DFT results

crystal & symmetry & system & theory & remark & result \\
\hline
Si(001)-(2×1) with no spectator adsorbates around the reaction site & - & reaction SiHCl* → SiCl* + H* (decomposition of an adsorbed fragment; the group's H moves to a surface Si atom that is bonded to its site) bridging neighbouring atoms of two dimers in one row (Si and Si), surface cell area 2.36 nm² & rev-vdW-DF2//r2SCAN+rVV10 & r2SCAN+rVV10 missed its lab check on barriers; a spin crossing wasn't calculated; a state with two lone dangling bonds may have a lower, spin-polarized form; its electronic state is in doubt & energy barrier of the reverse step 0.66 eV \\
bare Ru(0001) & - & reaction HfCp(NMe2)3 → C11H22HfN3* + H* (by C-H scission; HfCp(NMe2)3 = (cyclopentadienyl)tris(dimethylamido)hafnium) at a full inhibitor layer of methanethiol (bound by MeSH → CH3S* + ½ H2; 6.3 per nm²), less one molecule per cell,, 1.57 nm² cell & rev-vdW-DF2//r2SCAN+rVV10 & not checked against measurements; the inhibitors move aside, over an unknown barrier & TS energy relative to separated reactants 0.22 eV; surface reaction barrier starting from the adsorbed state 0.82 eV; increase in TS energy caused by the inhibitor, relative to the uninhibited surface, each at its best site 2.55 eV; adsorbed-product state energy with respect to the isolated reactants -0.23 eV \\
Al3Sc & Pm-3m & C migration by the interstitial mechanism, at the highest saddle for diffusion in three dimensions, C next to 3 Al and 2 Sc & r²SCAN & - & Bader charge on C -2.68 e; volume of the C atom's Bader basin 17.4 Å3 \\
diamond-cubic germanium & - & Cd at a substitutional site, charge state -2 & r²SCAN & - & Cd off-centering distance d_off 0.00 Å \\
beta-gallia & C2/m & P atom occupying a Ga lattice site, charge +2, on the Ga site with 4 O at 1.84 to 1.87 Å, atom: Ga with 6 O at 1.90 to 2.42 Å, 3.6 Å from the defect & r2SCAN ΔSCF & such values missed their lab check, which had only other elements & Ga 2p binding energy shift with respect to the corresponding site in the pristine bulk 0.79 eV; Ga 2p core-level binding energy shift relative to the average over Ga sites in the perfect crystal 0.74 eV; initial-state contribution to the Ga 2p core-level shift relative to the same site in the perfect crystal 0.79 eV; ΔEB(Ga 2p) due to final-state effects (vs. the same site in the pristine host) 0.00 eV \\
gaseous BH2N(CH3)2 & - & at 10 Pa with 100 Pa N2 as the bath gas & unimolecular rate theory on PBE0-D3(BJ) & the same calculation in ωB97M-V missed its lab check on main-group rates; faster routes may be missing & log10(k_max / s⁻¹) for total one-step unimolecular decomposition at 100 °C, with k_max an upper bound -29.9; log10(k_max / s⁻¹) for total one-step unimolecular decomposition at 200 °C, with k_max an upper bound -19.3; log10(k_max / s⁻¹) for total one-step unimolecular decomposition at 300 °C, with k_max an upper bound -12.5; log10(k_max / s⁻¹) for total one-step unimolecular decomposition at 400 °C, with k_max an upper bound -7.7; temperature for an upper-limit total one-step unimolecular decomposition rate of 0.01 s⁻¹ 585 °C \\
elementary step CH3C(N)NC(CH2)CH2O* + * → CH3C(N)NC(CH2)CHO* + H* on Cu(111) & - & - & RPBE//rev-vdW-DF2 & not checked against measurements & reaction energy with each species adsorbed separately 0.50 eV \\
amorphous In2O3 & - & In atom (bonded to 5 O; 3.86 Å from the defect) at an O vacancy holding one H (charge -1; as H on metal; the missing O was bonded to 3 In; nearest metals In at 2.1 Å, In at 2.4 Å, In at 2.5 Å, In at 3.2 Å and In at 3.6 Å) & LAK on r2SCAN geometries & such values missed their lab check, which had only other elements; a learned potential made the glass; it may ionize in a larger cell; metals trap two of the electrons, and in HSE06 such forms are almost never as stable as charge +1; includes a lasting rearrangement of the glass; the sign means little, as η is near 1 & QCC C_Q for In-115 -131 MHz \\
a-WO3 surface (4.1 OH nm⁻²) representing the native oxide of tungsten & - & tricarbonyl(trimethylenemethane)ruthenium adsorbed on a full inhibitor layer of (dimethylamino)trimethylsilane (bound by SiMe3(NMe2) + H* → SiC3H9* + C2H7N; 2.7 per nm²), 1.46 nm² surface unit cell & rev-vdW-DF2//r2SCAN+rVV10 & not checked against measurements; one patch of a glass that a learned potential made & adsorption energy for molecular (undissociated) adsorption, negative if favorable -0.42 eV \\
reaction Al(N(CH3)2)F2* → AlF2* + N(CH3)2* on NiAl(110) & - & - & non-spin-polarized r2SCAN+rVV10//rev-vdW-DF2 & the same calculation in rev-vdW-DF2 missed its lab check; these minima needn't be the lowest & Ea,fwd (from the adjacent pre-TS minimum) 0.430 eV; reverse Ea from the product-side minimum next to the TS 0.026 eV \\
amorphous In-Ga-Zn oxide (In:Ga:Zn = 1:1:2) & - & O atom (bonded to 1 In and 2 Ga; 3.34 Å from the defect) at an O vacancy holding one H (charge -1; as H on metal; the missing O was bonded to 1 In, 1 Ga and 2 Zn; nearest metals Zn at 1.9 Å, Zn at 1.9 Å, In at 2.5 Å, Ga at 2.9 Å and In at 3.4 Å) & r²SCAN & such values missed their lab check; a learned potential made the glass; it may ionize in a larger cell; metals trap two of the electrons, and in HSE06 such forms are almost never as stable as charge +1; includes a lasting rearrangement of the glass & ¹⁷O quadrupolar coupling constant C_Q 4.33 MHz; ηQ 0.79 \\
isolated neutral Zr–Ba atom pair & - & lowest state identified, spin-unrestricted SCF & scalar-relativistic ωB97M-V & unlike r2SCAN's & excess of α over β electrons at an interatomic distance of 0.45 Å 4; excess of α over β electrons at an interatomic distance of 2 Å 0.00; excess of α over β electrons at an interatomic distance of 2.2 Å 0.00; excess of α over β electrons at an interatomic distance of 2.4 Å 0.00 \\
amorphous MoO3, OH coverage 4.1 nm⁻² (native MoOx model) & - & H2 adsorbed, 1.46 nm² surface unit cell & r2SCAN+rVV10 & not checked against measurements; one patch of a glass that a learned potential made & adsorption energy for molecular (undissociated) adsorption, negative if favorable -0.12 eV \\
methyl-functionalized amorphous SiO2 (model of SiOCH) with 2.8 Si-CH3/nm² and 1.4 OH/nm² & - & reaction O-[C3H9Si]* + Ru(acac)3 → O-Ru(acac)2* + [C3H9Si]acac (Ru(acac)3 = tris(acetylacetonato)ruthenium) at a full inhibitor layer of (dimethylamino)trimethylsilane (bound by SiMe3(NMe2) + H* → SiC3H9* + C2H7N; 0.7 per nm²), A = 1.45 nm², P = 10 Pa & transition-state theory on rev-vdW-DF2//r2SCAN+rVV10 & not checked against measurements; a higher saddle may lie on the way; crowded by its periodic images; from a constrained structure, not a true saddle; one patch of a glass that a learned potential made; the slab may have a lower form; with estimated vibrations & base-10 logarithm of the per-site net rate in s⁻¹ at 150 °C, assuming no competing reactions -27.8; base-10 logarithm of the per-site net rate in s⁻¹ at 250 °C, assuming no competing reactions -23.5; base-10 logarithm of the per-site net rate in s⁻¹ at 350 °C, assuming no competing reactions -20.5 \\
scission of surface-bound CH2CCH into surface-bound CH2C and CH on Ir(111) & - & - & RPBE//rev-vdW-DF2 & not checked against measurements & reaction energy with each species adsorbed separately -0.63 eV \\
rhodium monosilicide(102) surface & Pnma & outer planes as cut: Si/Rh/Rh/Si at depths of 0.0/0.6/1.1/1.7 Å, axes: 5.6 × 3.1 × 6.4 Å & optB88-vdW//rev-vdW-DF2 & not checked against measurements & surface formation energy 2.47 J/m² \\
BN & F-43m & slip by 1/6[11-2] on (111), in the glide set, under 2% compressive biaxial strain in the plane & LDA on r2SCAN geometries & not checked against measurements & unstable stacking-fault energy, relaxed only along the normal 4338 mJ/m²; generalized stacking fault energy (GSFE) at the end of the slip path, relaxed only normal to the fault plane 132 mJ/m² \\
Co & Fm-3m & P on Co's site & RPBE & this method missed its lab check & formation energy change ΔE_form for a -1.5% hydrostatic change in cell volume -27 meV; formation energy change ΔE_form for a +1.5% hydrostatic change in cell volume 27 meV; strain-induced change in formation energy, (111) biaxial strain of -2% -68 meV; strain-induced change in formation energy, (111) biaxial strain of +2% 35 meV; change in defect formation energy at -1% strain under uniaxial stress along [100] -7 meV; change in defect formation energy at +1% strain under uniaxial stress along [100] 3 meV \\
amorphous TiO2 with 4.1×10¹⁴ OH/cm² & - & full inhibitor layer of aniline (bound by aniline + OH* → C6H6N* + H2O), lateral cell area 1.46 nm², 2.7 molecules per square nanometre & r2SCAN+rVV10 & one patch of a glass that a learned potential made; the full layer is unfavourable at 200 °C and 100 Pa & largest opening diameter after removal of the most weakly bound molecule 6.5 Å; projected vdW area of the molecules per unit surface area, overlaps counted once 0.73; widest opening diameter 3.9 Å; mean h_top of the molecules, measured from the surface 3.8 Å \\
F-decorated O vacancy near the interface of amorphous SiO2 on amorphous InGaZnO4 (interface model 2) & - & at a depth of 1.7 Å in amorphous SiO2 from interface 1 & HISS & one site in one model; includes a wider rearrangement of the stack; a nearby site is lower; a lower state of another sort isn't counted; not checked against measurements & ΔE of the passivation reaction with F2 molecules as reference, EF = midgap of a-InGaZnO4 (ΔE < 0 exothermic) -4.68 eV; passivation energy relative to HF less 1/2 H2, EF at midgap of amorphous InGaZnO4 (negative if exothermic) -1.64 eV \\
gas-phase ion-pair formation e⁻ + GeMe3(SiMe3) → GeMe3⁻ + SiMe3⁺ + e⁻ & - & - & ωB97M-V//ωB97X-D3(BJ) & not checked against measurements & thermochemical threshold Eth(0 K) 8.11 eV \\
O-terminated TiN(111) (1 ML of O on the sites of the next N layer, with H on one third of the O atoms) & - & surface O atom (bonded to 3 Ti; 0.1 Å below the adsorbate-free surface's top heavy atom) beside reacted NH2 (turned into NH3 (with H from the slab, with no bond to the surface)), adsorbate coverage of 1.08 per nm² & PBEsol ΔSCF on r2SCAN+rVV10 geometries & its lab check passed, but had no case like this; an idealized termination; other products may be lower & binding energy Eb of the oxygen 1s level with respect to the Fermi energy after calibration to one experimental line 530.15 eV \\
gaseous SiCl2 & - & at 10 Pa with 100 Pa N2 as the bath gas & unimolecular rate theory on PBE0-D3(BJ) & the same calculation in ωB97M-V missed its lab check on main-group rates & log10(k_max / s⁻¹) for total one-step unimolecular decomposition at 100 °C, with k_max an upper bound -49.6; log10(k_max / s⁻¹) for total one-step unimolecular decomposition at 200 °C, with k_max an upper bound -37.1; log10(k_max / s⁻¹) for total one-step unimolecular decomposition at 300 °C, with k_max an upper bound -29.0; log10(k_max / s⁻¹) for total one-step unimolecular decomposition at 400 °C, with k_max an upper bound -23.3 \\
isolated neutral F–Ir atom pair & - & lowest state identified, spin-unrestricted SCF & scalar-relativistic r2SCAN & - & excess of α over β electrons at an interatomic distance of 1.1 Å 2; excess of α over β electrons at an interatomic distance of 1.2 Å 2; excess of α over β electrons at an interatomic distance of 1.3 Å 2; excess of α over β electrons at an interatomic distance of 1.4 Å 2; excess of α over β electrons at an interatomic distance of 1.5 Å 2; excess of α over β electrons at an interatomic distance of 1.6 Å 2 \\
one Cu atom on free-standing pristine monolayer 1T-HfS2 & - & - & r2SCAN+rVV10 & this method missed its lab check; may not be converged & energy of the transition state for crossing the sheet, with the free atom as zero -0.15 eV; energy change on moving one Cu atom from the bulk to the transition state for crossing the sheet 3.99 eV \\
Pca2₁ ZrO2 with 6.25% Sc on cation sites, compensated by vacancies on 1.56% of O sites & - & film orientation (001), biaxial strain -3%, one Zr30Sc2O63 SQS, switching path: uniform, via tetragonal & LDA & the same calculation in r2SCAN+rVV10 missed its lab check; real films switch at far lower fields & Ec (intrinsic, max. path slope, forward) 12.6 MV/cm; intrinsic coercive field from the maximum slope of the switching path, backward 12.3 MV/cm \\
non-crystalline In–Ga–Zn oxide with [In]:[Ga]:[Zn] = 3:2:1 & - & O atom (bonded to 1 In, 2 Ga and 1 Zn; to 2 Ga and 1 Zn without the defect; 3.49 Å from the defect) at an O vacancy (charge +2; the missing O was bonded to 2 In, 1 Ga and 1 Zn; nearest metals Zn at 2.5 Å, In at 2.8 Å, Ga at 2.8 Å, In at 3.3 Å and In at 3.5 Å) & r²SCAN & not checked against measurements; a learned potential made the glass; includes a lasting rearrangement of the glass; without the cell's charged background, about 0.2 eV higher per unit of positive charge; with the core hole its sign may differ & initial-state O 1s core-level shift (CLS) from the mean O binding energy in the defect-free film 0.45 eV; defect-induced initial-state shift in the O 1s binding energy of the same atom 0.29 eV \\
BPSG oxide with atomic ratios B/Si = 3/14 and P/Si = 2/14 (simulation cell Si28B6P4O75) & - & one NH3 molecule, one cell's bottleneck, ring composition 8 Si, 3 B, 1 P, 12 O, center 2.08 Å from the nearest unperturbed host atom, shortest guest–host distance 1.91 Å (H–O) & rev-vdW-DF2 on r2SCAN+rVV10 geometries & not checked against measurements; the glass is a bond-switching model; a lower path may be missing & energy barrier for permeation from the gas phase to the highest saddle point on the most favourable path through the glass 0.66 eV \\
RuAl(110) (clean surface) & - & surface Ru atom (bonded to 6 Al and 4 Ru, and to Zn of the adsorbate; level with the adsorbate-free surface's top heavy atom; one of 2 alike) beside reacted ZnMe2 (split into CH3Zn (on Ru) and CH3 (on Al and Ru)), adsorbate coverage of 1.00 per nm² & r2SCAN ΔSCF on r2SCAN+rVV10 geometries & its lab check passed, but had no case like this; other products may be lower & Ru 3d5/2 core-level shift with respect to the substrate line -0.10 eV; initial-state contribution to the substrate-referenced ruthenium 3d5/2 binding-energy shift -0.01 eV; Ru 3d5/2 XPS shift due to final-state effects, measured from the substrate's own peak -0.09 eV \\
Al2 Ti1 & Cmmm & off-center Cl on the Ti site, a < b setting & r²SCAN & - & point-defect relaxation volume from a 216-site supercell calculation 6.2 Å3; d_min(defect–Ti) 2.47 Å; off-center displacement of the Cl defect atom 0.79 Å; Bader charge of the Cl defect atom -1.11 e \\
Pca2₁ ZrO2 & - & film orientation (001), biaxial strain +2%, domain state: single, tensor axes: 1 = long axis, 3 = P direction from the fluorite reference & r2SCAN+rVV10 & not checked against measurements & C11 258 GPa; C22 363 GPa; C33 344 GPa; C23 107 GPa; C13 70 GPa; C12 77 GPa \\
reaction (Cp)* → cyclo[CCHCHCHCH]* + H* on Si-terminated ZrSi2(021) (axes c < a < b) & - & - & r2SCAN+rVV10//rev-vdW-DF2 & not checked against measurements & reaction energy with each species adsorbed separately -0.57 eV \\